Simulation summary

Compound  System  Theory  Remark  Desorption energy of the etch product [eV]
(111) face of β-PbF2  reaction Pb(PMe3)2* + 2 F* → Pb vacancy + PbF2(PMe3)2(g) at a top Pb atom (originally bonded to 7 F), 1.35 nm² surface cell  RPBE//r²SCAN+rVV10  not checked against measurements; a state may be metastable; crowded by its periodic images; the vacancy's form may be peculiar to r2SCAN+rVV10  1.08
CrF3(01-12) at its fivefold site  reaction Cr(CH3)2* + F* → Cr vacancy + CrF(CH3)2(g) at a top Cr atom (originally bonded to 5 F), 1.27 nm² surface cell  rev-vdW-DF2//r²SCAN+rVV10  not checked against measurements; a state may be metastable; includes a rearrangement of the surface; its electronic state is in doubt  3.86
ZnF2(110) slab  reaction Zn(acnac)* + F* → Zn vacancy + ZnF(acnac)(g) (acnac = 4-iminopent-2-en-2-olate) at a top Zn atom (originally bonded to 5 F), 1.65 nm² surface cell  r²SCAN+rVV10  not checked against measurements  4.05
α-AlF3(11-20) surface  reaction Al(CO)2* + 3 F* → Al vacancy + AlF3(CO)2(g) at a top Al atom (originally bonded to 5 F), 1.39 nm² surface cell  ωB97M-V//r²SCAN+rVV10  not checked against measurements; a state may be metastable  3.65
bare bixbyite Y2O3(111)  reaction YCl3(PMe3)2* + 3 H* (on O) → Y vacancy holding 3 H + YCl3(PMe3)2(g) at a top Y atom (originally bonded to 5 O), 1.94 nm² cell  RPBE//r²SCAN+rVV10  not checked against measurements; a state may be metastable  2.47
SnF4(001) slab  reaction Sn(OCH3)4* → Sn vacancy + Sn(OCH3)4(g) at a top Sn atom (originally bonded to 6 F), 1.65 nm² surface cell  ωB97M-V//r²SCAN+rVV10  not checked against measurements; a state may be metastable  4.60
clean (100) surface of MgO  reaction MgCl2(CH3CN)2* + 2 H* (on O) → Mg vacancy holding 2 H + MgCl2(CH3CN)2(g) at a top Mg atom (originally bonded to 5 O), 1.41 nm² surface cell  r²SCAN+rVV10  not checked against measurements; a state may be metastable  2.59
YF3(010) plus one YF3 unit  reaction Y(acac)* + 2 F* → YF2(acac)(g) at the added Y atom (originally bonded to 6 F), 1.66 nm² surface cell  HSE06-D3(BJ)//r²SCAN+rVV10  not checked against measurements  2.95
ZrO2(-111) (monoclinic phase, bare surface)  reaction Zr(CH3COO)4* + 4 H* (on O) → Zr vacancy holding 4 H + Zr(CH3COO)4(g) at a top Zr atom (originally bonded to 6 O), 1.33 nm² surface cell  rev-vdW-DF2//r²SCAN+rVV10  not checked against measurements; a state may be metastable  4.38
bare anatase TiO2(101) surface  reaction Ti(CH3COO)4* + 4 H* (on O) → Ti vacancy holding 4 H + Ti(CH3COO)4(g) at a top Ti atom (originally bonded to 5 O), 1.55 nm² surface cell  r²SCAN+rVV10  not checked against measurements; a state may be metastable; the last uptake includes an O atom's return to its site  3.65
BaF2(111) slab  reaction Ba(NMe2)2* → Ba vacancy + Ba(NMe2)2(g) at a top Ba atom (originally bonded to 7 F), 1.48 nm² surface cell  r²SCAN+rVV10  not checked against measurements  4.99
clean α-Fe2O3(01-12)  reaction Fe(OCH3)3* + 3 H* (on O) → Fe vacancy holding 3 H + Fe(OCH3)3(g) at a top Fe atom (originally bonded to 5 O), 1.35 nm² surface cell  r²SCAN+rVV10  not checked against measurements  3.93